Simulation summary

Calculations on an ordered monolayer of the carboxylic acid C9H18O2 (R-COOH → RCOO* + H*, R = octyl, H* on a surface anion) on alpha-phase Al2O3 with a clean exposed (0001) plane (5.11 molecules/nm², 1 per cell) with optB88-vdW on rev-vdW-DF2 geometries (remark: not checked against measurements) yield a grafting energy per molecule from the vapour onto the ungrafted surface (favourable when negative) of -3.15 eV.